DFT results

crystal & system & theory & remark & mean oxygen–germanium ICOHP for added oxygen that is 3-fold coordinated by germanium and sits over 0.6 Å below at least one of those atoms [eV] & avg. O-Ge ICOBI bond order (added O bonded to 3 Ge, ≥1 of them over 0.6 Å above it) \\
\hline
bare buckled-dimer Ge(100), p(2×2) cell, following oxygen adsorption to 3.1 × 10¹⁴ cm⁻² & 1.28 nm² cell & r2SCAN+rVV10 & a rebuilt layer, which a real surface needn't reach; from a provisional projection & -4.93 & 0.59 \\